When a neutral I monovacancy (4-fold site) in Ba4BiI5 (Immm) (30-atom cell, from the pure elements) is calculated with r2SCAN+D3(BJ)-ATM, the formation energy is 4.14 eV. We ran SCAN+rVV10 on a N atom occupying an O lattice site in CdGeTeO6 (P312) (1 in 18) and found that its net spin magnetization integrated over the cell is 1 Bohr magnetons and its highest spin magnetic moment among all atomic sites is 0.632 Bohr magnetons. When neutral Te on the In site (site 2 of 2) in BiIn2SbTe6 (Cm) (30-atom cell) is calculated with OFR2, the computed HOMO-LUMO gap is 0.000 eV. We ran HSEsol on MgRuIrSn (F-43m) and found that its density of states within about 0.4 eV of the Fermi energy is 0.238 states/eV per atom. When Mn substituting for Nb in 2H-NbS2 (P63/mmc) (1 in 8) is calculated with r2SCAN (remark: doubtful: the cells may be in different spin or electronic states, so their differences needn't come from the stated change), the density of states within about 0.4 eV of the Fermi energy is 0.354 states/eV per atom, the spin polarisation of the electronic states near the Fermi level is -48.28 % and the net spin magnetization integrated over the cell is 3.13 Bohr magnetons. We ran r2SCAN on the (1 0 0) facet of UPd2Ge2 (I4/mmm) (6.1 Å film) (remark: not the ground state) and found that its density of states within about 0.2 eV of the Fermi energy is 0.724 states/eV per atom, its spin polarisation of the electronic states near the Fermi level is 26.58 % and its highest spin magnetic moment among all atomic sites is 2.847 Bohr magnetons. When ordered Sc2Sn0.5Ge0.5O2 (Cmmm) is calculated with TPSS (remark: doubtful: it includes the strain energy of another functional's geometry), the E_f is -2.49 eV atom⁻¹. We ran HSE06 on a film with its surfaces parallel to the (001) planes of AlSn4 (about 13 Å thick) and found that its vacuum work function is 4.29 eV. We ran HSE06 on a Mn atom occupying a Zr lattice site in Zr3Ta2Ge3 (P63/mcm) (1 in 12) and found that its substitution energy is 1.52 eV. We ran PBEsol on the (100) surface of Fe2NiAs (I-4) (9.1 Å film) and found that its average nearest-neighbor distance ⟨dNN⟩ is 2.327 angstrom, its slab thickness between the outermost nuclei is 9.344 angstrom and its shortest interatomic contact is 2.251 angstrom. We ran r2SCAN+SOC on a Bi atom occupying a W lattice site in Nb4WC2N3 (P-6m2) (1 in 4) and found that its density of states within about 0.4 eV of the Fermi energy is 0.406 states/eV per atom. We ran HSE06 on the (1 0 1) facet of Sr3Au2Sn (P4/mmm) (7.2 Å film) (remark: doubtful: it includes the strain energy of another functional's geometry) and found that its surface energy σ is 0.64 J m-2. When the (0 0 1) facet of CsAlSe2 (C2/c) (11.1 Å film) is calculated with PBEsol, the ionisation energy is 5.20 eV. We ran OFR2 on the (1 0 0) facet of TiCu8 (I4/mmm) (7.7 Å film) (remark: doubtful: it includes the strain energy of another functional's geometry) and found that its surface energy σ is 1.72 J m-2. We ran HISS on Ti3V2Mo (Cmmm) (remark: not the ground state; doubtful) and found that its volume per atom is 15.3 Å³/atom. When ordered Cd0.8Zn0.2S0.8Te0.2 (I-4m2) is calculated with BEEF-vdW, the computed electronic band gap is 0.48 eV. When Ge3C2 (Imm2) is calculated with r2SCAN+D3(BJ)-ATM+SOC, the density of states within about 0.4 eV of the Fermi energy is 0.050 states/eV per atom. When Ca3Cu2Ga9 (Immm) is calculated with r2SCAN, the density of states within about 0.4 eV of the Fermi energy is 0.240 states/eV per atom. When neutral Sr on the In site in SrPd4In (F-43m) (24-atom cell) is calculated with HSE06, the density of states within about 0.4 eV of the Fermi energy is 0.298 states/eV per atom. When RuO2 (Pa-3) is calculated with PBEsol+DMFT, the long-time d-shell moment in the paramagnet (maximum over sites) is 0.529 Bohr magnetons and the largest instantaneous d-electron local moment is 1.677 Bohr magnetons. We ran r2SCAN on a neutral Ru vacancy in ScRuFe2C (P4/mmm) (30-atom cell) and found that its spin polarisation of the electronic states near the Fermi level is -52.57 %, its net spin magnetization integrated over the cell is 22.56 Bohr magnetons and its highest spin magnetic moment among all atomic sites is 2.343 Bohr magnetons. When Lu8C3N (R-3m) is calculated with PET-MAD-S 1.6 (machine-learned potential), the E_f is -0.68 eV atom⁻¹. When the (1 0 0) facet of CaMgTaN3 (P21/m) (11.5 Å film) is calculated with vdW-DF2, the conduction band minimum below the vacuum level is 2.03 eV. We ran PBEsol+DMFT on the (11-20) facet of Ir3Co (P-6m2) (4.0 Å film) and found that its long-time d-shell moment in the paramagnet (maximum over sites) is 1.197 Bohr magnetons, its largest instantaneous d-electron local moment is 1.764 Bohr magnetons and its m*/m_band is 1.758. When the (1 1 0) facet of Zr2VTe4 (C2/m) (11.2 Å film) is calculated with r2SCAN, the average nearest-neighbor distance ⟨dNN⟩ is 2.789 angstrom, the slab thickness between the outermost nuclei is 10.72 angstrom and the shortest interatomic contact is 2.743 angstrom. We ran HSE12s on TiRh3 (Pm-3m) and found that its density of states within about 0.4 eV of the Fermi energy is 0.566 states/eV per atom. When the (100) surface of La3Cu (Imm2) (7.2 Å film) is calculated with r2SCAN, the average nearest-neighbor distance ⟨dNN⟩ is 2.964 angstrom, the slab thickness between the outermost nuclei is 5.673 angstrom and the shortest interatomic contact is 2.884 angstrom. When a neutral interstitial H atom in Ga5AlN3P3 (Cm) (36-atom cell, from the pure elements) is calculated with BEEF-vdW (remark: doubtful: it includes the strain energy of another functional's geometry), the formation energy is 1.90 eV. We ran PBEsol on a Cd atom occupying an Al lattice site (site 1 of 2) in defect chalcopyrite HgAl2S4 (1 in 10) and found that its net spin magnetization integrated over the cell is 0.982 Bohr magnetons and its highest spin magnetic moment among all atomic sites is 0.091 Bohr magnetons. When ordered Be2Hf0.75Zr0.25 (Fmmm) is calculated with PET-OMAD-S (machine-learned potential), the bulk modulus K is 114 GPa. We ran r2SCAN on Zr4AuAg (P4/mmm) and found that its cell length a is 3.282 angstrom, its cell parameter along the c axis is 11.82 angstrom, its theoretical density is 8.733 g/cm^3, its average nearest-neighbor distance ⟨dNN⟩ is 3.003 angstrom and its shortest interatomic contact is 2.986 angstrom. When a neutral Ir monovacancy in HfIrRhSn (I-4m2) (32-atom cell, from the pure elements) is calculated with HSE06 (remark: doubtful: it includes the strain energy of another functional's geometry), the formation energy is 2.06 eV.